{"formula": "m-HfO2", "case": "titanium substituting for hafnium adjacent to a hafnium vacancy defect", "xc": "PBE0", "remark": "the host may rearrange around Ti_Hf–v_Hf(-1); Ti_Hf–v_Hf can rearrange into a lower defect; the host may rearrange around v_Hf(-1)", "binding energy Eb (Ti_Hf⁰ + Vac_Hf¹⁻ ⇌ (Ti_Hf-Vac_Hf)¹⁻, positive = bound) [eV]": 0.49}